{"formula": "Nb5Mo", "sg": "P4/mmm", "xc": "r2SCAN", "calculated density [g/cc]": 8.84, "ΔE vs. competing phases [meV per atom]": 6, "cohesive energy [eV per atom]": 6.34, "DOS at the Fermi level [per eV per atom]": 1.11}
{"formula": "BiSbTe3", "sg": "R3m", "xc": "optB86b-vdW", "calculated density [g/cc]": 7.04, "ΔE vs. competing phases [meV per atom]": 1}